atomic nitrogen incorporated interstitially just below the (10-11)-oriented Ru surface, 7 N* per cell, areal density 10.6 nm⁻², weakest-binding one moved to its minimum-energy site 2.15–4.3 Å under the surface, other N* staying adsorbed by BEEF-vdW on rescaled rev-vdW-DF2 geometries (remark: the same calculation in rev-vdW-DF2 missed its lab check on pure metals; reference state: metastable, as a structure with two adatoms bonded lies lower) => ΔE relative to on-surface N 0.89 eV
subsurface interstitial N under the Al-terminated NiAl(100) surface, the most weakly bound atom of an adsorbed layer of 4.5 N atoms/nm² (3 per cell), with the others left on the surface, most stable site up to 2.15 Å deep by rev-vdW-DF2 (remark: this method missed its lab check on pure metals) => ΔE relative to on-surface N 1.69 eV
interstitial nitrogen just below the Al/Rh-terminated (110) surface of RhAl, 4 N* per cell, areal density 5.3 nm⁻², weakest-binding one moved to its minimum-energy site 2.15–4.3 Å under the surface, other N* staying adsorbed by r²SCAN+rVV10 on rescaled rev-vdW-DF2 geometries (remark: the same calculation in rev-vdW-DF2 missed its lab check on pure metals; reference state: metastable, as a structure with two adatoms bonded lies lower) => ΔE relative to on-surface N 2.12 eV
subsurface interstitial N under the Si/Ti-terminated TiSi(210) surface, axes b < c < a, the most weakly bound atom of an adsorbed layer of 5.1 N atoms/nm² (5 per cell), with the others left on the surface, most stable site 2.15 to 4.3 Å deep by RPBE on rescaled rev-vdW-DF2 geometries (remark: the same calculation in rev-vdW-DF2 missed its lab check on pure metals) => ΔE relative to on-surface N 0.98 eV